formula; space group; system; functional; remark; result
fluorinated alpha-Al2O3(0001), 15.3 F/nm²; -; reaction Al* + 3 F* + 3 SiH4(g) → Al vacancy + AlH3(g) + 3 SiH3F(g) at a top Al atom (originally bonded to 3 O and 3 F), 1.37 nm² slab cell; ωB97M-V//r2SCAN+rVV10; r2SCAN+rVV10 missed its lab check on which materials etch; overall reaction energy per atom removed 6.41 eV
bixbyite In2O3; Ia-3; F on O's site next to N on O's site, in its lowest form at each charge; hybrid DFT (HSE06); not checked against measurements; "change in formation energy at a hydrostatic volume change of -1.5% (charge 0) 67 meV; change in formation energy at a hydrostatic volume change of +1.5% (charge 0) -67 meV; change in formation energy at -2% biaxial strain in the (001) plane in the most favourable orientation (charge 0) 70 meV; change in formation energy at +2% biaxial strain in the (001) plane in the most favourable orientation (charge 0) -119 meV; change in formation energy at -1% strain under uniaxial stress along [110] in the most favourable orientation (charge 0) 2 meV; change in formation energy at +1% strain under uniaxial stress along [110] in the most favourable orientation (charge 0) -25 meV"
adsorbed AlHF2 on Al-terminated Al3Ti(110); -; -; rev-vdW-DF2; -; "shortest bond from adsorbate Al to surface Ti 2.81 Å; shortest bond from adsorbate Al to surface Al 2.85 Å; shortest bond from adsorbate F to surface Al 1.89 Å; Al-F bond length within the adsorbate 1.86 Å; Al-H bond length within the adsorbate 1.59 Å"
diamond-cubic Ge; Fd-3m; interstitial H next to interstitial O, at the measured lattice, charge +1, C2 symmetry, local vibrational mode: the highest of 5, mainly a stretch of O-H; DFT-PBEsol; -; harmonic wavenumber (64-site cell, one k-point) 3271 cm-1
baddeleyite-type hafnium oxide; -; Co incorporated on the Hf sublattice (Co_Hf), ground-state structure at each charge state q; hybrid DFT (HSE06); not checked against measurements; "relaxation volume (charge -1, Fermi level at the valence band top) -2.1 Å³; relaxation volume (charge -1, Fermi level at the conduction band bottom) -2.2 Å³"
reaction cyclo[C(CH2CH3)(SiH2)CHCHCHCH]* → cyclo[C(CH2CH3)(SiH)CHCHCHCH]* + H* on Ni/Si-terminated NiSi(010) (axes b < a < c); -; -; harmonic transition-state theory on RPBE//rev-vdW-DF2; -; "log10 of the forward rate constant in s⁻¹ (200 °C) 11.7; log10 of the forward rate constant in s⁻¹ (300 °C) 12.0; log10 of the forward rate constant in s⁻¹ (400 °C) 12.2; log10 of the backward rate constant in s⁻¹ (300 °C, per site at unit coverages) 9.2"
an adatom of Sb on free-standing monolayer InSe; -; -; hybrid DFT (HSE06); -; "most stable charge with Fermi level in mid gap 1 e; highest stable charge 1 e; lowest stable charge -1 e"
silicon (Si); -; Ir at a substitutional site (Ir_Si), ground-state structure at each charge state q; DFT (r2SCAN); -; "relaxation volume (charge 0) -2.8 Å³; slope of the formation energy with tensile biaxial strain in the (001) plane (charge 0) 21 meV/%; slope of the formation energy with tensile strain under uniaxial stress along [110] (charge 0, minimum over orientations) -16 meV/%; slope of the formation energy with tensile strain under uniaxial stress along [110] (charge 0, maximum over orientations) 36 meV/%"
one Pd atom on free-standing graphene with a single C vacancy, at 6% biaxial tension; -; -; rev-vdW-DF2 on r2SCAN+rVV10 geometries; the same calculation in r2SCAN+rVV10 missed its lab check; "binding energy (at its deepest site, against the free atom, positive if bound) 6.65 eV; energy relative to the free atom (at the transition state for passing through) -5.41 eV; energy relative to an adatom on the pristine sheet (at its deepest site) -4.96 eV; energy relative to an adatom on the pristine sheet (at the transition state for passing through) -3.73 eV"
fluorinated silica glass (SiOF) at 7 at.% F (simulated as Si36F8O68); -; one Ne atom, in the ring of 7 Si and 7 O forming one cell's limiting constriction, whose centre lies 2.04 Å from the nearest atom of the undistorted network, shortest contact 2.49 Å for Ne···O; rev-vdW-DF2 on r2SCAN+rVV10 geometries; "not checked against measurements; the glass is a bond-switching model"; "barrier to permeation (highest point of the easiest path through the glass, relative to the free gas) 0.30 eV; barrier to diffusion (highest point of the easiest path through the glass, relative to the lowest site) 0.39 eV"
(21-31) twin in WC-type MoP; -; -; DFT (r2SCAN); -; radius of the largest interstitial hole, to the nearest nucleus 2.27 Å
amorphous Si2N2O network; -; one Kr atom, most stable location in one simulation box, center-to-nearest-atom distance in undisturbed glass: 2.4 Å, shortest contact: Kr···O 2.65 Å; r2SCAN on r2SCAN+rVV10 geometries; "not checked against measurements; a learned potential made the glass"; solution energy (from the free gas, negative if bound) 1.76 eV
the reaction AlH(CH3)2F* → AlH(CH3)2* + F* on Al-terminated RuAl(100); -; -; rev-vdW-DF2; this method missed its lab check; activation barrier from the adsorbed reactant 0.53 eV
gas-phase dissociation IrCp(CO)(N2)⁻ (in loosely held pieces) → Ir(CO)(N2)⁻ + Cp; -; -; ωB97M-V//ωB97X-D3(BJ); "not checked against measurements; far from the other functionals"; dissociation energy at 0 K 2.63 eV
the gas-phase dissociation BHF2 → BF2 + H; -; -; PBE0-D3(BJ)//ωB97X-D3(BJ); not checked against measurements; bond dissociation energy at 0 K 4.43 eV
P42/nmc-phase Hf0.5Zr0.5O2 with 12.5% P cation substitution compensated by vacancies on 3.12% of the cation sites; -; zero stress, one Zr14Hf13P4O64 special quasirandom structure (SQS); r2SCAN+rVV10; the tetragonal cell is distorted, and is tetragonal only on average; "effective coordination number of P 4.0; mean bond length of P 1.557 Å; effective coordination number of Hf 6.0; mean bond length of Hf 2.110 Å; effective coordination number of Zr 6.2; mean bond length of Zr 2.122 Å"
unimolecular decomposition of IrHF3(g) to IrF3(g) and H(g); -; -; B2GP-PLYP-D3(BJ)//ωB97X-D3(BJ); not checked against measurements; bond dissociation energy at 0 K 2.45 eV
the reaction BH2Cl* → BH2* + Cl* on Mo(111); -; -; harmonic transition-state theory on r2SCAN+rVV10//rev-vdW-DF2; the same calculation in rev-vdW-DF2 missed its lab check on barriers; "log10 of the forward rate constant in s⁻¹ (200 °C) 12.7; log10 of the forward rate constant in s⁻¹ (300 °C) 12.7; log10 of the forward rate constant in s⁻¹ (400 °C) 12.8; log10 of the backward rate constant in s⁻¹ (300 °C, per site at unit coverages) 0.6; log10 of the reaction probability per collision from the gas (300 °C) 0.0"
amorphous Ta2O5 sandwiched between TiN(001) electrodes, with extra oxygen at an areal density of 5.2 atoms/nm²; -; -; DFT (r2SCAN); one small model of the interface; number of Bader electrons gained by the electrode per interface area -5.42 per nm²
platinum dialuminide (PtAl2); Fm-3m; (331) facet, outer planes as cut: Al/Pt/Al/Al at depths of 0.0/0.3/0.7/1.4 Å; optB88-vdW//rev-vdW-DF2; not checked against measurements; surface energy 1.43 J/m²
β-Ga2O3; C2/m; Er on Ga's site, octahedral Ga site, neutral, averaged over directions; r2SCAN + T-matrix and Boltzmann transport; this method missed its lab check; "lattice thermal conductivity at 300 K (1e17 defects/cm³) 18.7 W/(m K); lattice thermal conductivity at 300 K (1e18 defects/cm³) 18.6 W/(m K); lattice thermal conductivity at 300 K (1e19 defects/cm³) 17.7 W/(m K); lattice thermal conductivity at 300 K (1e20 defects/cm³) 14.0 W/(m K); lattice thermal conductivity at 300 K (1e21 defects/cm³) 7.66 W/(m K)"
second activated complex formed as F⁻ breaks the Si–O bond of Si(OH)F2-OSiH3 (a cluster mimicking SiO2) in aqueous solution; -; "6 further explicit waters, etchant at 1 mol/L, associative path; at this point: Si-O forms"; B3LYP-D4/C-PCM; -; "Si-O distance (bond to the leaving group) 1.666 Å; magnitude of the imaginary frequency 46 cm-1; Si-O distance (forming bond) 2.774 Å; angle between the forming bond and the bond to the leaving group 175 degrees"
isolated system of one neutral potassium atom and one neutral antimony atom; -; lowest-energy electronic solution found, classical scattering integral over the repulsive part of the pair potential, Sb impact on K at rest, energy as E_lab; scalar-relativistic r2SCAN; not checked against measurements; "nuclear stopping cross section (at 411 eV) 724 eV Å²; nuclear stopping cross section (at 1234 eV) 1280 eV Å²; nuclear stopping cross section (at 4114 eV) 2160 eV Å²; nuclear stopping cross section (at 12343 eV) 3180 eV Å²"
HBr adsorbed on bare NiAl(110); -; coverage 1.08 per nm², intact; vdW-DF2; "the same calculation in r2SCAN+rVV10 missed its lab check; at best metastable, as a reacted form is lower in r2SCAN+rVV10"; adsorption energy (negative if bound) -0.24 eV